First-principles data

* WRhPt [I4mm], (100) surface, 4.1 Å film: PBEsol work function 4.72 eV